GFN1-xTB (tight binding) gives cubic boron monoarsenide (space group F4̄3m) (-1.5% strain applied along the [110] axis) a strain-induced change in total energy of 2.987 meV per atom and a uniaxial normal stress (compression negative) of -4.954 GPa.
r²SCAN predicts that Be (space group P63/mmc) (+2.4% uniaxial strain along [0001], other dimensions held) has a (ρλ)_c of 29.33 10⁻¹⁶ Ω m² and a uniaxial normal stress (compression negative) of 9.182 GPa.